First-principles data

AlMg2NaSe4 (100) (space group I-42m, No. 121), 12.6 Å thick film by r2SCAN => specific surface energy 0.66 J/m2
Ni2CoMoSi5 (010) (space group Imm2, No. 44), 7.6 Å thick film by r2SCAN => specific surface energy 1.67 J/m2
GaCrTaC (11-20) (space group P-3m1, No. 164), 4.5 Å thick film by PBEsol => specific surface energy 2.69 J/m2
SnSr4P (101) (space group P4/mmm, No. 123), 13.1 Å thick film by MS-B86bl (remark: doubtful: it includes the strain energy of another functional's geometry) => specific surface energy 0.36 J/m2
Ba2SrAg (space group R3m), (11-20) surface, 6.8 Å film by HSE06 (remark: doubtful: it includes the strain energy of another functional's geometry) => specific surface energy 0.35 J/m2
InAu2La3Mg3 (10-10) (space group P-62m, No. 189), 19.6 Å thick film by HSE06 (remark: doubtful: it includes the strain energy of another functional's geometry) => specific surface energy 1.02 J/m2
PbAgSeF (101) (space group P4/nmm, No. 129), 11.2 Å thick film by r2SCAN+SOC (remark: doubtful: it includes the strain energy of another functional's geometry) => specific surface energy 0.47 J/m2
Al2Zn2Au5 (110) (space group C2/m, No. 12), 8.2 Å thick film by rev-vdW-DF2 (remark: doubtful: it includes the strain energy of another functional's geometry) => specific surface energy 1.03 J/m2